formula  symmetry  system  functional  remark  result
ErZrCo2  Fm-3m, no. 225  biaxial ε_∥ = -1.5%, (110) plane  MACE-MPA-0 (machine-learned potential)  -  strain-induced change in total energy 4.019 meV/atom; mean in-plane stress (negative in compression) -2.568 GPa
Sb4Te3  R-3m, no. 166  biaxial ε_∥ = -1.5%, (0001) plane  SevenNet-l3i5+D3(BJ) (machine-learned potential)  -  strain-induced change in total energy 2.089 meV/atom; mean in-plane stress (negative in compression) -0.724 GPa
HfMnC  P-62m  -1.6% biaxial strain in the (0001) plane  PET-OMat-S (machine-learned potential)  -  strain-induced change in total energy 9.188 meV/atom; mean in-plane stress (negative in compression) -8.141 GPa
ordered In0.5Ga0.5As  P3m1, no. 156  biaxial ε_∥ = +2.4%, (10-10) plane  OFR2  -  strain-induced change in total energy 10.62 meV/atom; mean in-plane stress (negative in compression) 2.874 GPa
NaCa2Ga4  Immm  -1.5% biaxial strain in the (100) plane  MACE-MPA-0 (machine-learned potential)  doubtful: it relaxed to a cell whose proportions differ from the given one's by over 8%  strain-induced change in total energy 1.969 meV/atom; mean in-plane stress (negative in compression) -0.854 GPa
Co5Pd2Ni5  C2/m, no. 12  biaxial ε_∥ = -1%, (010) plane  PET-OMat-S (machine-learned potential)  -  strain-induced change in total energy 1.771 meV/atom; mean in-plane stress (negative in compression) -2.498 GPa
Cd7ZnSeTe7  R3m  +2% biaxial strain in the (0001) plane, other dimensions held  DFT (PBEsol)  -  strain-induced change in total energy 7.452 meV/atom; mean in-plane stress (negative in compression) 1.812 GPa
In3PAsSb  Pm, no. 6  biaxial ε_∥ = +1%, (001) plane  DFT (PBEsol)  -  strain-induced change in total energy 1.934 meV/atom; mean in-plane stress (negative in compression) 1.057 GPa
Hg2Cd4S3Se3  P3m1  +0.8% biaxial strain in the (0001) plane  Stillinger-Weber (force field)  -  strain-induced change in total energy 1.222 meV/atom; mean in-plane stress (negative in compression) 0.926 GPa
TiIrCu4  F-43m, no. 216  biaxial ε_∥ = +1.2%, (001) plane  r2SCAN meta-GGA  doubtful  strain-induced change in total energy 3.683 meV/atom
LaTlSeTe  P-6m2, no. 187  biaxial ε_∥ = -1.6%, (0001) plane  PET-MAD-S 1.6 (machine-learned potential)  -  strain-induced change in total energy 3.443 meV/atom; mean in-plane stress (negative in compression) -0.978 GPa
Pd9NiAg2  P4/mmm  -1% biaxial strain in the (001) plane  r2SCAN meta-GGA  doubtful  strain-induced change in total energy 1.368 meV/atom; mean in-plane stress (negative in compression) -1.588 GPa
MoAu5  P-62m, no. 189  (0001)-plane biaxial strain: +2%, cell clamped out of plane  EAM (force field)  -  strain-induced change in total energy 13.84 meV/atom; mean in-plane stress (negative in compression) 6.103 GPa
ordered Si0.5Ge0.5  P-6m2, no. 187  biaxial ε_∥ = -1.5%, (10-10) plane  PET-MAD-S 1.6 (machine-learned potential)  -  strain-induced change in total energy 4.823 meV/atom; mean in-plane stress (negative in compression) -2.534 GPa
La2Zr2O7  Fd-3m, no. 227  biaxial ε_∥ = +1.2%, (111) plane  PET-OMat-S (machine-learned potential)  -  strain-induced change in total energy 3.740 meV/atom; mean in-plane stress (negative in compression) 3.352 GPa
Ni3Si4  C2/m, no. 12  biaxial ε_∥ = +1.2%, (010) plane  DFT (PBEsol)  -  strain-induced change in total energy 3.118 meV/atom; mean in-plane stress (negative in compression) 3.292 GPa
TaVIr10  Imm2, no. 44  biaxial ε_∥ = +2.4%, (001) plane  PET-OMat-S (machine-learned potential)  -  strain-induced change in total energy 29.70 meV/atom; mean in-plane stress (negative in compression) 13.03 GPa
corundum-type In2O3  R-3c  +1.5% shear strain between [0001] and [1-100]  MACE-MPA-0 (machine-learned potential)  -  strain-induced change in total energy 0.557 meV/atom; stress in shear 0.897 GPa
C7H6ClNO4S  P-1, no. 2  -1% axial strain in the [001] direction  rVV10  doubtful: the cell may not be fully relaxed  strain-induced change in total energy 0.081 meV/atom; σ_uniaxial (tensile > 0) -0.161 GPa
K6Fe2O5  Cm  -0.8% uniaxial strain along [001]  SevenNet-l3i5 (machine-learned potential)  -  strain-induced change in total energy 0.119 meV/atom; σ_uniaxial (tensile > 0) -0.225 GPa
Sr4Ga6O12S  I-43m, no. 217  biaxial ε_∥ = +2.25%, (001) plane  DFT (PBEsol)  -  strain-induced change in total energy 3.851 meV/atom; mean in-plane stress (negative in compression) 1.558 GPa
orthorhombic-I ZrO2  -  (001)-plane biaxial strain: +1.6%, cell clamped out of plane  r2SCAN meta-GGA  doubtful  strain-induced change in total energy 8.468 meV/atom
NaLaTi2O6  P4/mmm, no. 123  +0.8% axial strain in the [110] direction  DFT (PBEsol)  -  strain-induced change in total energy 0.582 meV/atom; σ_uniaxial (tensile > 0) 2.051 GPa
Rb2CsNbO4  I-42m, no. 121  shear strain of +1.5% between the [001] and [100] directions  PET-OMat-S+D3(BJ) (machine-learned potential)  doubtful: it relaxed to a cell whose proportions differ from the given one's by over 8%  strain-induced change in total energy 0.233 meV/atom; stress in shear 0.195 GPa